First-principles data

compound	symmetry	functional	remark	energy relative to the I-42d ordering [meV/atom]
In2SnSe	#25	BEEF-vdW	doubtful: it includes the strain energy of another functional's geometry	31.82